BHBr adsorbed on the Mo(110) surface / rev-vdW-DF2 / shortest B–Mo bond length between adsorbate and surface 2.13 Å / shortest H–Mo bond length between adsorbate and surface 1.97 Å / shortest Br–Mo bond length between adsorbate and surface 2.82 Å / B–H bond length in the adsorbate 1.27 Å / B–Br bond length in the adsorbate 2.00 Å
gas-phase reaction HCl + Si(NH2)4 → NH3 + SiCl(NH2)3, second reactant: a molecular model of an amino group; surface modeled: silicon nitride / ωB97M-V//ωB97X-D3(BJ) (remark: not checked against measurements) / singlet TS enthalpy at 298 K with respect to the isolated reactants (step 1 of 2) -38.7 kJ mol⁻¹
LiAl (Fd-3m), Al on Li's site / LAK + defect scattering theory (remark: not checked against measurements) / dilute-limit defect resistivity per at.% 26.0 μΩ cm per at.%
RuO4 adsorbed on amorphous Al2O3 with 7.2 OH per nm², coverage 0.90 per nm², intact / r²SCAN+rVV10 (remark: not checked against measurements; one small patch, and a learned potential made the glass; the surface is metastable, as it has a lower form) / adsorption energy (negative if bound) -0.91 eV
amorphous In-Zn oxide (In:Zn = 5:1), O atom (bonded to 3 In and 1 Zn; 3.49 Å from the defect) at an O vacancy (charge +2; the missing O was bonded to 4 In and 1 Zn; nearest metals Zn at 2.2 Å, In at 2.5 Å, In at 2.6 Å, In at 2.7 Å and In at 2.8 Å) / LAK on r²SCAN geometries (remark: such values missed their lab check; a learned potential made the glass) / ¹⁷O quadrupolar coupling constant C_Q -3.02 MHz
ZnO:Sb (P6_3mc, N_Sb = 8.8×10²⁰ cm⁻³, substitutional on 2.08% of the Zn sublattice), without spin-orbit coupling, r2SCAN cell size and shape kept as before doping, periodically spaced neutral dopants, local point group 3m / LAK on r²SCAN geometries (remark: the same calculation in HSE06 missed its lab check; another form is close in energy, and other methods may prefer it) / calculated host band gap change from the same number of free electrons alone (jellium countercharge, no dopant atoms) -0.006 eV / increase in the absorption threshold energy on adding the same number of electrons to the undoped host in jellium 1.136 eV / optical mass m_opt with the donors replaced by host atoms and jellium at the same free-electron count 0.438 m0 / unscreened Drude plasma energy with the dopants replaced by jellium at the same free-electron density 1.67 eV
H⁻ formation from gas-phase HF by electron attachment with loss of atomic F / r²SCAN-D4//ωB97X-D3(BJ) (remark: not checked against measurements) / thermodynamic threshold energy at 0 K 5.00 eV
Al(N(CH3)2)2(EtCp) adsorbed on Al/Co-terminated CoAl(110) / RPBE//rev-vdW-DF2 (remark: the same calculation in rev-vdW-DF2 missed its lab check) / adsorption energy E_ads (negative = bound) -0.64 eV / formation energy relative to Al(s), CH₄(g), NH₃(g) and H₂(g) 11.84 eV
Nb2N (P-31m), interstitial H, another low site, H next to 6 Nb and 2 N, 2.17 Å from the nearest ideal Nb site / r²SCAN+rVV10 on rescaled r²SCAN geometries (remark: not checked against measurements) / E − E_ref (no ZPE, ref. = most stable site in r2SCAN, with H adjacent to 6 Nb + 2 N) 0.03 eV
HCl-induced Ge–O bond rupture in the germanium model cluster Ge(GeH₃)₃–OH in aqueous media, direct mechanism with no adduct intermediate, 3 additional explicit waters, preformed etchant complex at 1 mol/L / LC-ωPBE-D3(BJ)/SMD//B3LYP-D4 (remark: this method missed its lab check) / free energy of the pre-reaction complex with respect to the isolated reactants at 25 °C 3.8 kJ mol⁻¹ / G(TS) − G(separated reactants) for Ge–Cl bond making, Ge–O bond breaking and 2 H transfers at 25 °C 24.2 kJ mol⁻¹ / free energy of the product complex with respect to the isolated reactants at 25 °C -13.8 kJ mol⁻¹
melt-quenched amorphous InGaZnO₄ (quench rate 3 K/ps), Ga atom (bonded to 4 O; 3.71 Å from the defect) at an O vacancy holding one H (charge -1; as H on metal; the missing O was bonded to 2 In and 1 Zn; nearest metals In at 1.8 Å, In at 1.8 Å, Zn at 2.0 Å, Ga at 3.0 Å and Ga at 3.4 Å) / LAK on r²SCAN geometries (remark: such values missed their lab check; a learned potential made the glass; metals trap two of the electrons, and in HSE06 such forms are almost never as stable as charge +1) / NQCC C_Q for Ga-71 16.5 MHz
pre-reaction complex of the gas-phase protolysis Ga(CH₃)₃ + CH₃OH → Ga(CH₃O)(CH₃)₂ + CH₄, spin singlet / PW6B95-D3(BJ)//ωB97X-D3(BJ) (remark: not checked against measurements) / 298 K enthalpy referenced to the isolated reactants -44.4 kJ mol⁻¹